optB86b-vdW predicts that aluminum niobium fluoride (AlNbF$_{8}$) (space group No. 2) has a total magnetic moment per atom of 0.00 μB/atom. r2SCAN+U gives yttrium copper oxide (Y$_{3}$CuO$_{6}$) (space group No. 2) a total magnetic moment per atom of 0.00 μB/atom. r2SCAN+rVV10 gives Ba$_{2}$Sr$_{2}$ZrW$_{3}$O$_{6}$N$_{6}$ (space group No. 38) a total magnetic moment per atom of 0.00 μB/atom. HSE06 hybrid DFT predicts that Li$_{2}$Ag$_{8}$Be$_{5}$Ge$_{4}$SiS$_{20}$ (space group No. 82) has a total magnetic moment per atom of 0.00 μB/atom. r2SCAN+rVV10 gives Ag$_{2}$MgGeTe$_{4}$ (space group No. 121) a total magnetic moment per atom of 0.00 μB/atom. r2SCAN+U+rVV10 predicts that nickel chromium chloride (Ni$_{2}$CrCl$_{6}$) (space group No. 12) has a total magnetic moment per atom of 0.00 μB/atom. r2SCANh predicts that MgSc2HfTe6 (space group P-31m) has a total magnetic moment per atom of 0.00 μB/atom. r2SCAN meta-GGA predicts that intermetallic NiCuGa$_{3}$ (space group No. 156) has a total magnetic moment per atom of 0.00 μB/atom.